Simulation summary

According to r²SCAN+U, O3VY (space group P6_3cm, #185) has an asymptotic Curie temperature of -32 K.